{"compound": "PdCu3", "space_group": "P63/mmc, hexagonal", "method": "MEAM (force field)", "relative total energy (I4/mmm phase taken as zero) [meV atom⁻¹]": 6.39}
{"compound": "LaLu3Se4F4", "space_group": "Imm2, orthorhombic", "method": "SevenNet-0 (machine-learned potential)", "formation energy per atom [eV per atom]": -2.79}
{"compound": "MgScCu4", "space_group": "F-43m, cubic", "method": "DFT-r2SCAN", "EPC constant λ": 0.273, "electron MFP at 300 K [nm]": 9.920}
{"compound": "LaAu4Sn", "space_group": "P6/mmm, hexagonal", "method": "HSEsol", "atomic volume [Å³ per atom]": 21.5}
{"compound": "ReMoS4", "space_group": "Amm2, orthorhombic", "method": "HSE06+D3(BJ)", "remark": "without LO-TO splitting", "top zone-centre optical mode [cm⁻¹]": 441}
{"compound": "Y2PtZn", "space_group": "Amm2", "method": "DFT-PBEsol", "formation energy per atom [eV per atom]": -0.80}
{"compound": "SrCa2As2", "space_group": "P-3m1", "system": "+2.4% biaxial strain in the (0001) plane", "method": "DFT-r2SCAN", "static k value": 13.8}
{"compound": "GeO2", "space_group": "Ima2, orthorhombic", "system": "uniaxially strained by +2% along [100]", "method": "DFT-PBEsol", "strain energy E_s [meV atom⁻¹]": 1.188, "longitudinal stress in uniaxial tension (+) or compression (−) [GPa]": 1.062}